First-principles data

- ordered GeSe0.25S0.75 in P-1, erbium-for-germanium substitution, ordered compound, not a random alloy, Wyckoff site 2i, 3 × S at d_avg = 2.44 Å: r2SCAN+rVV10 Bader charge of the Er atom (defect charge +1) 1.94 e